First-principles data

cubic Co2FeAl(100)/rhombohedral sodium lutetium sulfide (10-14) interface / r2SCAN+rVV10 (remark: this method failed a lab check: work of separation) / work of separation 1.28 J/m²
R-3c LaAlO3(11-20) on R3m GeTe(11-20) / r2SCAN+rVV10 / work of separation 0.59 J/m² / shortest distance across 2.00 Å / interface dipole -0.72 eV
orthorhombic titanium digermanide (010)/trigonal MgAl2C2(0001) interface / r2SCAN+rVV10 (remark: this method failed a lab check: work of separation) / work of separation 1.01 J/m²
hexagonal Ti2AlC(0001)/hexagonal yttrium diboride (10-11) interface / r2SCAN+rVV10 / work of separation 3.41 J/m² / shortest distance across 2.22 Å / contact potential 1.22 eV
orthorhombic dinickel silicide (001)/tetragonal CuBSe2(110) interface / r2SCAN+rVV10 (remark: this method failed a lab check: work of separation) / work of separation 1.55 J/m²
cubic boron arsenide (110)/orthorhombic magnesium orthosilicate (010) interface / r2SCAN+rVV10 / work of separation 1.36 J/m² / shortest distance across 1.45 Å / interface dipole 1.52 eV
cubic silver(110)/cubic aluminum arsenide (110) interface / r2SCAN+rVV10 (remark: this method failed a lab check: work of separation) / work of separation 1.21 J/m²
tetragonal yttrium disilicide (101)/hexagonal silicon nitride (10-10) interface / r2SCAN+rVV10 (remark: this method failed a lab check: work of separation) / work of separation 2.63 J/m²